DFT results

formula  space group  functional  shear elastic modulus [GPa]  tensile modulus [GPa]
Mg4TeSe3  Pmn21  r2SCAN+rVV10  16  42
K$_8$Pb$_3$HgCl$_{16}$  C2/m  r2SCAN+rVV10  9  24
Sc$_8$C$_3$N  R$\bar{3}$m  r2SCAN+rVV10  60  149
Pb$_2$Mg(BO$_3$)$_2$  C2/c  DFT-r2SCAN  31  82
Ba2Ag5Al5  Amm2  DFT-r2SCAN  34  87
NiRuGa2  P4/mmm  DFT-r2SCAN  90  234
Ba$_3$Ti$_3$O$_8$  Cmcm  DFT-r2SCAN  64  164
Ti$_3$Mo$_3$B$_4$  Amm2  DFT-r2SCAN  194  463
In31RhTe16S32  P1  r2SCAN+rVV10  13  31
Ti$_3$CuGa$_2$  Cmmm  DFT-r2SCAN  66  169
SrAuGa$_6$  P4/mmm  DFT-r2SCAN  23  61
Zr4AlN2  Cmcm  DFT-PBEsol  99  248
BeAl$_2$SiN$_4$  Pc  DFT-r2SCAN  151  370
Cs$_2$Li$_2$TiO$_4$  P$\bar{1}$  DFT-r2SCAN  19  49
BaPd$_3$Cu$_2$  P6/mmm  DFT-PBEsol  50  131
Ir$_2$Sn$_3$  P6$_3$/mmc  DFT-PBEsol  52  141
Sr$_2$ZnP$_2$  Ibam  DFT-r2SCAN  30  77
Cd2SiO4  Pnma  DFT-r2SCAN  43  115
AgBiTe  C2/m  r2SCAN+rVV10  13  34
MnCo$_5$Al$_4$  P4/mmm  DFT-r2SCAN  123  301
Y$_2$RhGa  P2$_1$/m  DFT-r2SCAN  16  46
NiZnAl$_4$  I4$_1$/amd  DFT-r2SCAN  55  139
Ba16Mn7CrO32  C2/m  r2SCAN+U  46  121
FeCo$_7$  Fm$\bar{3}$m  DFT-r2SCAN  93  243